DD-PBE0 on HSE06 geometries predicts that the Ta<sub>i</sub> defect in monoclinic HfO<sub>2</sub> (space group P2<sub>1</sub>/c, monoclinic) (charge +2, spin 1/2, about C1 symmetry, nucleus: Ta with 7 O at 2.07 to 2.39 Å and 2 Hf at 2.54 to 2.76 Å, part of the defect and with the most spin) (remark: transition-metal guests' couplings missed their lab check; much of the isotropic part may be the PAW potential's error; the PAW potential made test molecules' isotropic parts too large; the orbital term is left out, and may be large; the isotropic part lacks core polarization) has an isotropic hyperfine coupling constant of ¹⁸¹Ta of 153 MHz.

DD-PBE0 on HSE06 geometries predicts that interstitial Ta in β-Si3N4 (space group P63/m) (charge +2, spin 3/2, about S6 symmetry, nucleus: Ta with 6 N at 2.37 Å, part of the defect and with the most spin) (remark: transition-metal guests' couplings missed their lab check; much of the isotropic part may be the PAW potential's error; the PAW potential made test molecules' isotropic parts too large; the orbital term is left out, and may be large; the isotropic part lacks core polarization) has an isotropic hyperfine coupling constant of ¹⁸¹Ta of 164 MHz.